Cu₄ZrSe₄ (I4̄2m, tetragonal) | r²SCAN | valence-band hole effective mass within the ab plane 1.4 mₑ | hole effective mass along c 1.9 mₑ
K₄PbF₆ (R3̄c, rhombohedral) | r²SCAN | valence-band hole effective mass within the ab plane 7.5 mₑ | hole effective mass along c 7.9 mₑ